{"compound": "OH-terminated amorphous SiO2 (4.1 OH nm⁻²)", "system": "band of the symmetric Si-O stretch of OH bonded to Si (mixed with the Si-O stretch of OH bonded to Si; motion of the slab's own bonds; one mode per cell), 1.5 nm² cell", "method": "PBEsol", "remark": "such values missed their lab check in r2SCAN+rVV10; one small patch, and a learned potential made the glass", "ω_harm [cm^-1]": 876}
{"compound": "Si(110) slab with H atoms on the remaining surface sites", "system": "band of the scissor of SiH2 bonded to Cl and Si (one mode per cell) at the reacting site after the step SiH2Cl2(g) → SiH2Cl* + Cl* (at two bonded surface atoms (bare Si and bare Si)), 1.3 nm² cell", "method": "rev-vdW-DF2", "remark": "the product may have lower forms", "ω_harm [cm^-1]": 884}
{"compound": "AlN(10-10) passivated with one NH2 group on every outermost Al and one H atom on every outermost N", "system": "band of the wag of NH2 bonded to Al (mixed with the torsion of NH2 bonded to Al; 5 modes per cell) at the reacting site before the step N-H* + HfCl4 → N-HfCl3* + HCl, 0.9 nm² cell", "method": "PBEsol", "remark": "less sure, as it couples to atoms that were held", "harmonic vibrational frequency (intensity-weighted average) [cm^-1]": 622}
{"compound": "hydroxylated monoclinic HfO2(-111), with 2.3 terminal OH and 2.3 bridging OH per nm²", "system": "band of the O-H stretch of OH bonded to Hf (one mode per cell) at the reacting site after the step (O)2HfCl2* + H2O → (O)2HfCl(OH)* + HCl (earlier: HfCl4 binds at O-H and loses Cl as HCl, then the grafted group loses Cl as HCl to another O-H), 1.3 nm² cell", "method": "r2SCAN+rVV10", "remark": "such values missed their lab check in r2SCAN+rVV10; the product may have lower forms", "ω_harm [cm^-1]": 3809, "anharmonic frequency (Morse estimate) [cm^-1]": 3623, "ν̃_harm with H replaced by ²H [cm^-1]": 2772}